First-principles data

chalcopyrite CuBSe2 [I-42d] by DFT-r2SCAN => bulk modulus B 98 GPa
antarcticite (CaCl2·6H2O) by r2SCAN+rVV10 => 11 component of the elastic stiffness tensor in Voigt notation 50.8 GPa, 12 component of the elastic stiffness tensor in Voigt notation 30.4 GPa, 13 component of the elastic stiffness tensor in Voigt notation 14.9 GPa, 33 component of the elastic stiffness tensor in Voigt notation 38.2 GPa, 44 component of the elastic stiffness tensor in Voigt notation 14.5 GPa, 14 component of the elastic stiffness tensor in Voigt notation -0.9 GPa
C28H30N4O4 [P-1] by r2SCAN with spin–orbit coupling => r²SCAN bandgap including SOC 2.79 eV
SrGa2Sn4 [Cmmm] by DFT-r2SCAN => number of electrons in occupied 4s states per Ga atom 1.2, occupied Ga 4s band centre relative to E_F -6.39 eV, number of electrons in occupied 4p states per Ga atom 2.4, occupied Ga 4p band centre relative to E_F -3.06 eV, number of electrons in occupied 5s states per Sn atom 1.6, occupied Sn 5s band centre relative to E_F -6.39 eV
Lu4NiGa12 [Im-3m] by DFT-r2SCAN => mean Bader basin volume V_Bader of Lu 14.8 Å^3, mean Bader basin volume V_Bader of Ni 14.7 Å^3, mean Bader basin volume V_Bader of Ga 18.5 Å^3
Sr2MnPdO6 [R-3m] by r2SCAN+U => calculated minimum direct band gap 0.86 eV
MnAl2SeS3 [P1] by DFT-r2SCAN => average net Bader charge per Mn atom 1.22 e, average net Bader charge per Al atom 2.32 e, average net Bader charge per Se atom -1.39 e, average net Bader charge per S atom -1.49 e
NbFeOsAl [F-43m] by DFT-r2SCAN => calculated band gap E_g 0.1 eV
SrZn3(CO3)4 [R32] by r2SCAN with spin–orbit coupling => valence-band spin splitting 0.00 meV, spin splitting Δ_CB 0.00 meV
Mn2AsO6 [P42/mnm] by r2SCAN+U => total magnetic moment per atom 0.8 μB/atom
ZrRhPt [P63/mmc] by DFT-r2SCAN => bare plasma frequency ω_pl 3.87 eV, root-mean-square Fermi velocity 4.18 ×10⁵ m/s, ρ_0 × λ 14.5 ×10⁻¹⁶ Ω m², lowest free-carrier plasma energy 3.62 eV, plasma frequency along the direction where it is highest 4.32 eV, ρλ product along the best axis 10.1 ×10⁻¹⁶ Ω m²
TiTaC2 [R-3m] by DFT-r2SCAN => bare plasma frequency ω_pl 6.28 eV, root-mean-square Fermi velocity 7.53 ×10⁵ m/s, ρ_0 × λ 9.71 ×10⁻¹⁶ Ω m², lowest free-carrier plasma energy 6.19 eV, plasma frequency along the direction where it is highest 6.46 eV, ρλ product along the best axis 9.26 ×10⁻¹⁶ Ω m²
Ti4Mn3Cu [Pmmm] by DFT-r2SCAN => enthalpy of formation -0.1 eV atom⁻¹
Ba4SbP2 [I-42d] by r2SCAN+rVV10 => bare plasma frequency ω_pl 1.36 eV, root-mean-square Fermi velocity 1.55 ×10⁵ m/s, ρ_0 × λ 49.3 ×10⁻¹⁶ Ω m², lowest free-carrier plasma energy 1.35 eV, plasma frequency along the direction where it is highest 1.37 eV, ρλ product along the best axis 48.4 ×10⁻¹⁶ Ω m²
Ta4WGeB2 [I4/mcm] by DFT-r2SCAN => Re(ε) at 633 nm 4.8, imaginary permittivity ε″ at 633 nm 22
C21H16O [P-1] by r2SCAN+rVV10 => average net Bader charge per C atom 0.02 e, average net Bader charge per H atom 0.05 e, average net Bader charge per O atom -1.16 e
Ba2CuAsP [Pmmn] by r2SCAN+rVV10 => D(E_F) 0.32 per eV per atom
Cu3(CO3)2(OH)2 [P2_1/c] by r2SCAN+U => θ_CW -11 K [experiment: Curie-Weiss temperature = -10 K (monoclinic)]
ScTiCo [P-62m] by DFT-r2SCAN => R(450 nm) 58 %, R(550 nm) 51 %, R(633 nm) 49 %, R(650 nm) 49 %
Tl2Ac2PaS6 [C2/m] by r2SCAN+rVV10 => hull distance 120 meV atom⁻¹, cohesive energy (E_coh) 5.16 eV atom⁻¹, ρ_calc 6.09 g/cc, formation energy with SOC -1.703 eV atom⁻¹
EuNi2 [Fd-3m] by DFT-r2SCAN => nearest-neighbour Ni–Ni distance 2.55 Å, nearest-neighbour bond length d(Eu–Ni) 2.99 Å
BaSrCu2 [P6_3mc] by r2SCAN+rVV10 => shear modulus 9.4 GPa, modulus of elasticity in tension 24.7 GPa, Poisson's ratio 0.32, ρ_calc 4.49 g/cc, bulk modulus 21.8 GPa, A^U 1.7
La2Y2Mg [C2/m] by DFT-r2SCAN => average net Bader charge per La atom 0.03 e, average net Bader charge per Y atom 0.26 e, average net Bader charge per Mg atom -0.59 e
SrSO4 (strontium sulfate) [Pnma] by DFT-r2SCAN => average net Bader charge per Sr atom 1.72 e, average net Bader charge per S atom 4.07 e, average net Bader charge per O atom -1.45 e
LaPd2Bi2 [P2_1/m] by r2SCAN+rVV10 => average net Bader charge per La atom 1.58 e, average net Bader charge per Pd atom -0.71 e, average net Bader charge per Bi atom -0.08 e
AgCd2GaSe2S2 [Pm] by r2SCAN+rVV10 => number of electrons in occupied 4p states per Ga atom 1.6, number of electrons in occupied 4p states per Se atom 4.9, occupied Se 4p band centre relative to E_F -3.41 eV, number of electrons in occupied 3p states per S atom 5.0, occupied S 3p band centre relative to E_F -3.61 eV
LiCl5 [Cm] by r2SCAN with spin–orbit coupling => valence-band spin splitting 0.00 meV, spin splitting Δ_CB 0.00 meV
Pd6CuSe2 [Fmmm] by DFT-r2SCAN => average net Bader charge per Pd atom -0.02 e, average net Bader charge per Cu atom 0.35 e, average net Bader charge per Se atom -0.11 e
Y7Ga3N2 [Cmmm] by DFT-r2SCAN => mean Bader basin volume V_Bader of Y 17.3 Å^3, mean Bader basin volume V_Bader of Ga 37.2 Å^3, mean Bader basin volume V_Bader of N 15.0 Å^3
AgAl7 [P-1] by DFT-r2SCAN => average net Bader charge per Ag atom -1.12 e, average net Bader charge per Al atom 0.16 e
CuAl6(PO4)4(OH)8·4H2O [P-1] by r2SCAN+U => magnetization 0.025 T
Na5NpS5 [C2/m] by DFT-r2SCAN => total magnetic moment per atom 0.0 μB/atom